Calculated properties

compound & space group & system & method & result & experiment \\
\hline
orthorhombic BeF$_{4}$Li$_{2}$ & Cmcm, no. 63 & - & DFT (r2SCAN) & high-frequency dielectric constant 1.92; frequency of the lowest-lying optical mode 103 cm-1; top of the phonon spectrum at Γ with the LO–TO correction applied 973 cm-1; Pekar factor 1/ε$_{∞}$ − 1/ε_0 0.392 & - \\
orthorhombic Mg$_{4}$NiO$_{5}$ & Immm, no. 71 & temperature: 300 & Boltzmann equation in PET-OMat, on a structure that the potential relaxed and DFT didn't & average κ$_{L}$ at 300 K (MLIP, BTE) 23.76 W/mK; κ$_{L}$ along the highest-κ$_{L}$ direction (BTE, MLIP, 300 K) 29.43 W/mK; κ$_{L}$ along the lowest-κ direction at 300 K (MLIP, BTE) 20.06 W/mK; max/min LTC anisotropy at 300 K (MLIP-BTE) 1.47; average isotopically pure lattice thermal conductivity at 300 K (BTE, machine-learning potential) 25.05 W/mK; average phonon linewidth-to-frequency ratio at 300 K from the Boltzmann transport equation with a machine-learned interatomic potential 1.09 % & - \\
hexagonal In$_{19}$Pt$_{8}$Sc$_{3}$ & P6$_{3}$/mmc, no. 194 & spin-unpolarized & DFT (r2SCAN) & formation energy per atom -0.6 eV atom⁻¹ & - \\
KU2S6 & R32 & - & DFT (r2SCAN) & ρ$_{calc}$ 4.48 g/cm^3; energy relative to competing phases 173 meV/atom; cohesion energy 4.65 eV atom⁻¹; DOS at the Fermi level 0.00 per eV per atom & - \\
cubic Be$_{4}$Cu$_{3}$Rh & Im$\bar{3}$m, no. 229 & spin-orbit: if heavy & isotropic Eliashberg theory in r²SCAN & T$_{c}$ (iso. Eliashberg, r2SCAN, incl. any SOC correction) 2.9 K & - \\
trigonal AlCo$_{2}$Cu$_{3}$O$_{6}$ & P$\bar{3}$m1, no. 164 & - & r²SCAN+U & magnetic moment per atom 0.0 μ_B/atom & - \\
GeTe & P63mc & - & r²SCAN+rVV10 & ρ$_{calc}$ 5.93 g/cm^3; cohesion energy 3.30 eV atom⁻¹ & GeTe (R3m): density 6.19 g/cm³ (298 K), cohesive energy 589 kJ/mol (heats of formation) \\
Mg8ZnN6 & P63/mcm & - & hybrid DFT (HSE06) & magnetic moment per atom 0.0 μ_B/atom & - \\
hexagonal NiSbTi & P6$_{3}$mc, no. 186 & (10$\bar{1}$3) face, spin-unpolarized & r²SCAN+rVV10 & surface formation energy 1.6 J/m^2 & - \\
orthorhombic Al$_{2}$GeSe & Pmc2$_{1}$, no. 26 & - & hybrid DFT (HSE06) & calculated lowest direct bandgap 1.55 eV; calculated band gap with SOC 1.37 eV & - \\
orthorhombic Li$_{2}$NbO$_{4}$Ta & Pmma, no. 51 & - & hybrid DFT (HSE06) & calculated lowest direct bandgap 2.66 eV & - \\
orthorhombic MgO$_{4}$Se & Imma, no. 74 & - & DFT (r2SCAN) & effective electron mass m$_{n}$* in the direction of lowest mass 0.36 m₀; electron effective mass in the heaviest direction 0.58 m₀; energy of the next band above the CBM at the same k-point, relative to the CBM 0.94 eV; minimum interband spacing to the next-higher band over near-edge electron states 0.88 eV; splitting between the spin-up and spin-down conduction band minima 0.00 eV; smallest principal effective mass of holes 1.14 m₀ & - \\